Computed values

Q: What does PBEsol give for the point defect P_Se in ZnSe (zinc(II) selenide) in P42/mnm, tetragonal (sublattice concentration 1/16)?
A: The energy of substitution is 1.93 eV.

Task: estimate the HSE06 result for the point defect Al_Cd (site 2 of 3) in Cd3Cl3P in Pm, monoclinic (sublattice concentration 1/12).
Answer: energy of substitution 0.45 eV

Q: What does PET-OMat-S (machine-learned potential) give for the point defect Co_Si in B20 nickel monosilicide (sublattice concentration 1/16)?
A: The energy of substitution is -1.19 eV.

Task: estimate the r2SCAN+rVV10 result for the point defect Mn_V in B6ScV2 in P6/mmm, hexagonal (sublattice concentration 1/12) (remark: doubtful: the cells may be in different spin or electronic states, so their differences needn't come from the stated change).
Answer: energy of substitution 1.24 eV

Q: What does LDA give for the point defect Pd_Ni (site 1 of 3) in Ni7Ta in P-6m2, hexagonal (sublattice concentration 1/21) (remark: doubtful: it includes the strain energy of another functional's geometry)?
A: The energy of substitution is 0.03 eV.

Task: estimate the PET-OMat-S (machine-learned potential) result for the point defect Ni_Al (site 1 of 3) in Al4Ca2CuPt3 in C222, orthorhombic (sublattice concentration 1/12).
Answer: energy of substitution 1.37 eV

Task: estimate the r2SCAN+rVV10 result for Fe substituting for Mg in wurtzite MgTe in P63mc (1 in 24) (remark: doubtful: the run may have ended in a false, metastable or unconverged electronic or spin state).
Answer: energy of substitution 2.69 eV

Q: What does HSE06 give for Se substituting for O (site 3 of 3) in Ba2WO3F4 in Cc (1 in 12)?
A: The energy of substitution is 4.75 eV.

Q: What does optB86b-vdW give for Ta substituting for Co in C15 TiCo2 in Fd-3m (1 in 16) (remark: doubtful: it includes the strain energy of another functional's geometry)?
A: The energy of substitution is 0.74 eV.

Task: estimate the r2SCAN result for Mg substituting for Ni in PdNiGe in P4/nmm (1 in 8).
Answer: energy of substitution 1.49 eV

Task: estimate the optB86b-vdW result for S substituting for Se in YSeO3F in P21/c (1 in 4) (remark: doubtful: it includes the strain energy of another functional's geometry).
Answer: energy of substitution -1.16 eV

Task: estimate the vdW-DF3-opt1 result for the point defect Sc_Al (site 2 of 3) in Al6Fe in Cmcm, orthorhombic (sublattice concentration 1/24) (remark: doubtful: it includes the strain energy of another functional's geometry).
Answer: energy of substitution -0.61 eV

Task: estimate the optB88-vdW result for the point defect Br_Te in BiLaTeY in R3m, rhombohedral (sublattice concentration 1/7) (remark: doubtful: it includes the strain energy of another functional's geometry).
Answer: energy of substitution 0.38 eV

Task: estimate the LDA result for Co substituting for Si in C40 CrSi2 in P6222 (1 in 18) (remark: doubtful: it includes the strain energy of another functional's geometry).
Answer: energy of substitution 1.18 eV

Q: What does r2SCAN give for Al substituting for Hg in Cd3HgS4 in P-43m (1 in 4) (remark: doubtful)?
A: The energy of substitution is -1.60 eV.

Q: What does HSE06 give for the point defect Ir_Al (11-fold site) in Al3Pt2 in P-3m1, trigonal (sublattice concentration 1/27)?
A: The energy of substitution is 2.85 eV.

Q: What does r2SCAN+D3(BJ) give for Bi substituting for S (site 2 of 2) in Ga3Se2S in P3m1 (1 in 6)?
A: The energy of substitution is 2.68 eV.

Q: What does PBEsol give for Cd substituting for Al (next to 2 As and 2 P) in Ga2Al2PAs3 in Amm2 (1 in 8)?
A: The energy of substitution is 1.50 eV.

Q: What does r2SCAN+rVV10 give for the point defect Ga_Zn in Mn3Pd4Zn in I4/mmm, tetragonal (sublattice concentration 1/4) (remark: doubtful: it includes the strain energy of another functional's geometry)?
A: The energy of substitution is -0.27 eV.

Task: estimate the r2SCAN result for the point defect Cd_Ag in AgIr3Sn4Sr2 in P-4m2, tetragonal (sublattice concentration 1/4).
Answer: energy of substitution 0.21 eV

Task: estimate the OFR2 result for the point defect Pt_Zn in Ba2O3Zn in C2/c, monoclinic (sublattice concentration 1/4) (remark: doubtful: it includes the strain energy of another functional's geometry).
Answer: energy of substitution 3.14 eV

Q: What does r2SCAN+D3(BJ) give for the point defect S_As (site 2 of 2) in As2Ga6P3Sb in Cm, monoclinic (sublattice concentration 1/6) (remark: doubtful)?
A: The energy of substitution is 0.20 eV.

Q: What does optB88-vdW give for the point defect Au_Pt (next to 5 Al and 7 Pt) in Al3Pt5 in Pbam, orthorhombic (sublattice concentration 1/20) (remark: doubtful: it includes the strain energy of another functional's geometry)?
A: The energy of substitution is 1.08 eV.

Q: What does PBEsol give for Be substituting for In in corundum-type In2O3 in R-3c (1 in 12)?
A: The energy of substitution is 1.42 eV.

Task: estimate the MACE-MPA-0 (machine-learned potential) result for the point defect Fe_Ru (next to 7 Ru and 6 Si) in Ru5Si3 in Pbam, orthorhombic (sublattice concentration 1/20).
Answer: energy of substitution 0.35 eV

Task: estimate the HSE06 result for the point defect Ta_Sc in Pd8Sc2Te in P4/mmm, tetragonal (sublattice concentration 1/6).
Answer: energy of substitution 1.87 eV

Task: estimate the PBEsol result for the point defect Cl_Te (site 2 of 4) in Hg2STe2Zn in Cm, monoclinic (sublattice concentration 1/12) (remark: doubtful).
Answer: energy of substitution -0.77 eV

Task: estimate the r2SCAN result for the point defect Ta_Sn in IrSn in P-3m1, trigonal (sublattice concentration 1/18).
Answer: energy of substitution -0.14 eV

Task: estimate the MACE-MPA-0 (machine-learned potential) result for the point defect Sn_Cu in Cu2S3Si in Cmc21, orthorhombic (sublattice concentration 1/12).
Answer: energy of substitution 1.44 eV

Task: estimate the SevenNet-0 (machine-learned potential) result for Bi substituting for S (site 2 of 3) in La3CuGeS7 in P63 (1 in 14).
Answer: energy of substitution 3.36 eV

Task: estimate the r2SCAN-L result for Sn substituting for Ga in CrPt6Ga in P4/mmm (1 in 4) (remark: doubtful: it includes the strain energy of another functional's geometry).
Answer: energy of substitution 0.36 eV

Q: What does MACE-MPA-0 (machine-learned potential) give for the point defect Hg_Au (next to 1 Au, 1 In and 6 Sn) in Au2InSn3 in P-6m2, hexagonal (sublattice concentration 1/12)?
A: The energy of substitution is 0.69 eV.